According to r²SCAN+rVV10, Nb3Mo2WC2N4 in Cm has an average volume per atom of 11 A^3/atom. Measurements on unstrained SiC (cubic, F-43m) find a smallest direct gap of 6.0 eV (300 K). At the hybrid DFT (HSE06) level, 27H-SiC in P3m1 (+1% biaxial strain in the (0001) plane) shows a calculated minimum vertical band gap of 4.059 eV, a strain-induced change in total energy of 3.964 meV per atom and a ⟨σ∥⟩ (tension positive) of 6.056 GPa. At the DFT (r2SCAN) level, monoclinic Al4N2PAs in Cm, #8 shows an average volume per atom of 15 A^3/atom. According to DFT (PBEsol), orthorhombic Pb3MgS4 in Pmm2, #25 (remark: doubtful: the gap is so narrow that the bands may be inverted) has an electron effective mass m* of 0.14 mₑ. According to HSE06+D3(BJ), C4H5N3O2 in P1 (at 1.5 GPa) has a calculated minimum vertical band gap of 3.365 eV. At the hybrid DFT (HSE06) level, orthorhombic Ba2ZnAsSb in Cmc21, #36 shows an average volume per atom of 35 A^3/atom. At the DFT (PBEsol) level, tetragonal V4Ni3Co in P4/mmm, #123 shows an average volume per atom of 12 A^3/atom. At the optB88-vdW level, hexagonal ReRu3 in P63/mmc, #194 (remark: doubtful) shows a N(E) within ~0.2 eV of EF of 0.690 states/eV per atom. According to PBEsol+DMFT, β-CoGa (+3.6% [001] uniaxial strain, lateral dimensions fixed) has a largest paramagnetic-state d-shell local moment at long times of 0.231 μB, a max. d-shell μ_inst of 1.388 μB and a ratio of the quasiparticle effective mass to the band mass of 1.569. At the r²SCAN+D3(BJ) level, WMoSSe2Te in P3m1 (+2% biaxial strain in the (0001) plane) shows a lattice strain Δd/d0 of the (0001) planes of -0.948 %. According to DFT (r2SCAN), trigonal ZrNbCAs in P-3m1, #164 (P-3m1 configuration, 15% heteroatomic pairs) has a mass per unit volume of 7.336 g/cm³, a mean nearest-neighbour distance of 2.399 Å, a unit cell dimension a of 3.407 Å and a c-axis length of 24.41 Å. According to DFT (PBEsol), orthorhombic In2Te in Fmm2, #42 (+1.8% shear deformation between [100] and [010]) has a N(E) within ~0.2 eV of EF of 0.375 states/eV per atom, an average vF of 7.722 10⁵ m/s, a strain-induced change in total energy of 0.850 meV per atom and a shear stress component of 0.509 GPa. According to DFT (r2SCAN), tetragonal SrMgCoGa2 in P4/mmm, #123 (ferromagnetic (110) planes stacked antiferromagnetically) has a maximum local spin moment of 0.000 μB. According to DFT (PBEsol), hexagonal SrIr3Al2 in P6/mmm, #191 (remark: doubtful) has a N(E) within ~0.2 eV of EF of 0.491 states/eV per atom. At the PET-OMat-S (machine-learned potential) level, La3Co2Zn2 in C2/m shows an isotropic shear modulus μ (Hill approximation) of 13.84 GPa, a polycrystalline Young's modulus (Hill) of 37.94 GPa, a Voigt-Reuss-Hill Poisson ratio ν_VRH of 0.371, a speed of sound (longitudinal, polycrystalline) of 3.160 km s⁻¹, a transverse elastic wave velocity in the polycrystal of 1.433 km s⁻¹ and a Debye temperature ΘD from the average sound velocity of 168.1 K. At the PBEsol0 level, RbLiGeF6 in P312 (+3% biaxial strain in the (11-20) plane) shows a lowest photon energy hν with α ≥ 10 μm⁻¹ of 9.972 eV, a reflectivity R(λ = 589 nm) of 2.009 %, a refractive index n (λ = 589 nm) of 1.330, a k at 589 nm of 0.000, a refractive index n (λ = 193 nm) of 1.376 and a k at 193 nm of 0.000.